Calculations on the elementary step cyclo[C(CH2CH2)CHCHCHCH]* + O* -> cyclo[C(CHCH2)CHCHCHCH]* + OH* on the Ru(10-11) surface with RPBE//rev-vdW-DF2 (remark: only an estimate, as no saddle converged) yield an ETS − EIS, with the reactants adsorbed separately as the initial state of 1.22 eV.
With r2SCAN+rVV10//rev-vdW-DF2, we obtain for the surface step Mo(OH)* + H* → Mo* + H2O* on the Mo(321) surface (remark: the same calculation in rev-vdW-DF2 missed its lab check; the saddle is only one stage's, and another may be higher; DFT didn't follow the whole path) an ETS − EIS, with the reactants adsorbed separately as the initial state of 2.09 eV.